Calculations on the gas-phase protolysis Ru(C2H5)Cp(CO)2 + HBr → RuCpBr(CO)2 + C2H6 with r2SCAN-D4//ωB97X-D3(BJ) (remark: the same calculation in ωB97M-V missed its lab check on activation energies) yield a transition-state enthalpy at 298 K (relative to the separated reactants, singlet path, step 2 of 2) of 40.6 kJ/mol.
With PBE0-D3(BJ)//ωB97X-D3(BJ), we obtain for the gas-phase ligand exchange Rh(CH2CHCH2)(CO)2 + SiCl(CH3)3 → RhCl(CO)2 + Si(CH2CHCH2)(CH3)3 (remark: not checked against measurements) a transition-state enthalpy at 298 K (relative to the separated reactants, singlet path, step 2 of 2) of 109.6 kJ/mol.